Computed values

compound	space group	theory	result	measured
Ba2Zn3Al2	C2/m, no. 12	r2SCAN	states at the Fermi level 0.57 per eV per atom	-
Fr2KGdF6	P-1, no. 2	r2SCAN	electron mass (at 3° from the normal to the ab plane) 1.2 m_e; electron mass (across that direction) 1.2 m_e	-
Ag2SbSeS2	Cmc2_1, no. 36	r2SCAN+rVV10	volume 25 Å³ per atom	-
ZnTe	P4_2/mnm, no. 136	r2SCAN+rVV10 shifted to the HSE06 gap	refractive index at long wavelengths 2.66; electronic permittivity 7.09; refractive index at 589 nm 2.92; birefringence at long wavelengths 0.009; birefringence at 589 nm 0.036; onset of direct absorption at 1 per μm 2.46 eV	ZnTe (cubic, F-43m): refractive index = 2.684 (at 10000 nm); ZnTe (sphalerite, F-43m): electronic permittivity = 7.28